Formula & Space group & Method & Result & experimental value \\
\hline
Al3CoY2 & P63/mmc, #194 & DFT-r2SCAN & mean Bader basin volume V_Bader of Y 16.4 Å3; mean Bader basin volume V_Bader of Co 21.9 Å3; mean Bader basin volume V_Bader of Al 19.6 Å3 & - \\
C21H15BiO6 & R3, #146 & r2SCAN+rVV10 & energy above the convex hull 173 meV/atom; energy of cohesion 5.33 eV per atom; ρ_calc 2.26 g/cm³; heat of formation with spin-orbit effects included -0.286 eV per atom & - \\
BiGa2Sb & P-4m2, #115 & r2SCAN+rVV10 & K/μ 1.68; longitudinal speed of sound 3.71 km s⁻¹; S-wave velocity V_S 2.13 km s⁻¹; average speed of sound 2.37 km s⁻¹; Debye temp. 227 K; theoretical minimum κ_L 0.46 W/m·K & - \\
η2-AlCu & - & DFT-r2SCAN & E_f -0.2 eV per atom & formation enthalpy -9.5 kcal/mol (298 K) \\
NpCa2KO6 & R3, #146 & r2SCAN shifted to the HSE06 gap with spin–orbit coupling & long-wavelength limit of the optical refractive index n_∞ 1.91; electronic part of the relative permittivity (ε_el) 3.66; index of refraction n for 589 nm light 1.97; Δn(λ → ∞) 0.023; birefringence Δn at 589 nm 0.027; Abbe's number 18 & - \\
V5WP6O24 & P1, #1 & DFT-HSE06 & size of the largest magnetic moment inside any vanadium atomic sphere 2.31 Bohr magnetons; size of the largest magnetic moment inside any tungsten atomic sphere 0.41 Bohr magnetons & - \\
GaIrBa2 & R3m, #160 & r2SCAN+rVV10 & ε_2^inter(3 eV) 6.8; ε_2^inter(5 eV) 3.3 & - \\
NiZnP2O7 & P-1, #2 & r2SCAN+U & hole mass along an axis tilted 12° from [110] 14 m_e; hole mass along an axis tilted 13° from [01−1] 41 m_e & - \\
RaGdCuO2(BO3) & P4bm & r2SCAN+U & magnitude of the Gd spin magnetic moment with spin-orbit coupling 6.87 Bohr magnetons; magnitude of the Cu spin magnetic moment with spin-orbit coupling 0.59 Bohr magnetons & - \\
Pd4SrO8 & R-3m, #166 & DFT-r2SCAN & mean Bader basin volume V_Bader of Sr 19.2 Å3; mean Bader basin volume V_Bader of Pd 12.4 Å3; mean Bader basin volume V_Bader of O 13.8 Å3 & - \\
Zr2Co3Si & P63/mmc & DFT-r2SCAN & colour parameter L* 80; CIELAB a* 4; CIE 1976 b* coordinate -3; CIELAB chroma 5 & - \\
BaLaGaS4 & P21/m & r2SCAN+rVV10 & energy above the convex hull 4 meV/atom; energy of cohesion 5.08 eV per atom; ρ_calc 4.39 g/cm³ & - \\
RhMn2O6 & P-31m, #162 & DFT-r2SCAN & average spin moment per Mn atom including induced moments 2.86 Bohr magnetons; average spin moment per Rh atom including induced moments 0.73 Bohr magnetons & - \\
SnCaBaCl6 & P-31c, #163 & r2SCAN+rVV10 & E_f -2.3 eV per atom & - \\
Np3ScRb4Te8 & R-3m, #166 & r2SCAN+rVV10 & net magnetization 0.8 μB per atom & - \\
AlIn5Zr6 & Immm, #71 & DFT-r2SCAN & mean interband ε″ (800–2500 nm) 23 & - \\